Formula; Symmetry; System; Functional; Remark; Result
Al2GaSb3; P3m1, trigonal; P = 4 GPa; PET-OMAD-S (machine-learned potential); -; average volume per atom 27.0 A^3/atom
AlGa5P4Sb2; Pmm2, orthorhombic; -; SCAN+rVV10; -; formation energy from the elements -0.33 eV per atom
ordered KCl0.2I0.8; Immm, orthorhombic; -; PBEsol; -; electron effective mass m* 0.34 m_e
ordered Sn0.375Ge0.625; P-43m, cubic; -; PBEsol; without LO-TO splitting; highest optical phonon frequency at Γ 241 cm⁻¹